Computed values

gaseous NbCl5(PMe3)⁺, doublet, cation of: pentachloro(trimethylphosphine)niobium / ωB97X-D3(BJ) / highest Hirshfeld spin population among the chlorine atoms 0.10 / Hirshfeld spin density on the trimethylphosphine ligand 0.76
gaseous TiCl4(py)⁺, doublet, cation of: tetrachloro(pyridine)titanium / ωB97X-D3(BJ) / highest Hirshfeld spin population among the chlorine atoms 0.51 / Hirshfeld α−β population summed over the C5H5N ligand 0.01